Q: What does r2SCAN meta-GGA give for Lu2VAsS8 (space group I-4m2)?
A: The volumetric mass density is 4.292 g/cc, the mean nearest-neighbour (NN) spacing is 2.260 Å, the length of lattice vector a is 8.807 Å, the unit-cell edge length c is 7.306 Å, the V–neighbour distance averaged over the 4 closest atoms is 2.137 Å and the As–neighbour distance averaged over the 4 closest atoms is 2.183 Å.

Task: estimate the DFT (PBE) result for ScAlInN3 (space group Cc).
Answer: volumetric mass density 4.668 g/cc, mean nearest-neighbour (NN) spacing 1.981 Å, length of lattice vector a 10.24 Å, b-axis lattice constant 5.906 Å, unit-cell edge length c 6.368 Å and conventional unit-cell parameter β 122.3 °

Q: What does r2SCAN meta-GGA give for Sn₃Ag₄In₅ (space group Cm)?
A: The volumetric mass density is 8.263 g/cc, the mean nearest-neighbour (NN) spacing is 2.933 Å, the length of lattice vector a is 9.871 Å, the b-axis lattice constant is 5.705 Å, the unit-cell edge length c is 9.719 Å and the conventional unit-cell parameter β is 90.08 °.

Task: estimate the r2SCAN meta-GGA result for YScNb₂O₈ (space group P2).
Answer: volumetric mass density 5.149 g/cc, mean nearest-neighbour (NN) spacing 1.954 Å, length of lattice vector a 5.006 Å, b-axis lattice constant 5.588 Å, unit-cell edge length c 5.172 Å and conventional unit-cell parameter β 93.74 °